Calculated properties

When Ca₃Ga₄Si₂(110) surface in C2/m (7.8 Å film) is calculated with rMS-RPBEl (remark: doubtful: it includes the strain energy of another functional's geometry), the surface energy is 0.96 J m-2. We ran DFT-PBEsol on Hg₃MgS₃Se(112̄0) surface in R3m (10.4 Å film) and found that its EA is 4.73 eV. We ran rMS-RPBEl on tin-site lead (Pb_Sn) in Ag₆SbSn in P4/mmm (1 in 4) (remark: doubtful) and found that its electronic DOS in a window of about ±0.4 eV centered on the Fermi energy is 0.275 states/eV per atom. We ran SevenNet-l3i5 (machine-learned potential) on a neutral P vacancy in KH3Cu2P2O8F2 in C2/m (36-atom cell, from the pure elements) and found that its formation energy E_f is 9.95 eV. We ran DFT-PBEsol on PbRuTeO6 in P312 and found that its atomic volume is 14.1 Å3/atom. When magnesium-site chromium (Cr_Mg) in magnesium cyanamide in R3̄m (1 in 16) is calculated with HSE06+SOC (remark: doubtful), the theoretical maximum gap around the Fermi energy is 2.383 eV. We ran WC on indium-site lead (Pb_In) (next to 2 P and 2 Sb) in Ga₈In₂P₅Sb₅ in Cm (1 in 4) and found that its theoretical ε(lowest unoccupied) − ε(highest occupied) is 0.000 eV. When FeMn₄Ni₄Pt in P4/m is calculated with DFT-PBEsol, the electronic DOS in a window of about ±0.2 eV centered on the Fermi energy is 0.785 states/eV per atom, the spin polarisation near the Fermi level is -47.20 %, the Hill shear modulus is 61.74 GPa, the E_Hill is 165.7 GPa, the c11 is 270.0 GPa and the c12 is 110.0 GPa.